Pu₂Cl₅ [C2/c] / r²SCAN+U / site moments (Pu): 5.15 μB
NbNiRuRh [Pmmm] / DFT (r2SCAN) / site moments (Ni): 0.14 μB / site moments (Ru): 0.07 μB / site moments (Rh): 0.08 μB
La₅GdN₆ [P1] / DFT (r2SCAN) / site moments (Gd): 6.89 μB
Mg₃Zr₃N [Fd3̄m] / DFT (r2SCAN) / site moments (Zr): 0.11 μB
MnNi₆Rh₂ [C2/m] / DFT (r2SCAN) / site moments (Mn): 3.56 μB / site moments (Rh): 0.63 μB
Cr₃FeB₂ [Fmm2] / DFT (r2SCAN) / site moments (Fe): 2.00 μB
CeAg₂SnBr₈ [P2/m] / r²SCAN+rVV10 / site moments (Ce): 0.80 μB
Ag2PuS3 [Immm] / DFT (r2SCAN) / site moments (Ag): -0.05 μB / site moments (Pu): 4.25 μB